## TlWO3 [Pm-3m]
r²SCAN results
magnetization M: 0.00 μB/atom

## AgLiSb [F-43m]
r²SCAN results
minimum principal-axis plasma energy ħω_p,min: 6.13 eV
solar absorptance αs (flat surface): 31 %
Q_LSP (−ε′/ε″) at 250 nm: 0.18
reflectance at 250 nm: 47 %
visible light transmittance of a film 10 nm thick: 83 %
250 nm reflectivity contrast between light polarizations: 0 points

## Co3InS2Sn [R-3m]
r²SCAN results
optical permittivity ε_opt: 30.33

## AgLi3Nb4O12 [R3]
r²SCAN+rVV10 results
average volume per atom: 10.8 Å³ per atom

## LiMgSn [P63/mmc]
r²SCAN+rVV10 results
ρ_calc: 4.02 g/cc
ΔE vs. competing phases: 183 meV per atom
cohesive energy of the solid: 2.46 eV atom⁻¹
electronic DOS g(EF): 0.30 per eV per atom

## Nd2Sb3Te [P4mm]
r²SCAN+rVV10 results
ρ_calc: 7.35 g/cc
ΔE vs. competing phases: 87 meV per atom
electronic DOS g(EF): 0.51 per eV per atom

## Cs3HgBr5 [I4/mcm]
r²SCAN+rVV10 results
formation energy from the elements: -1.58 eV atom⁻¹

## LiNiSn [R-3m], wavelength: 633, thickness: 10
PBEsol, for the best-conducting or the mean polarisation results
lowest plasmon resonance energy (max-conductivity or avg. polarization): 13.48 eV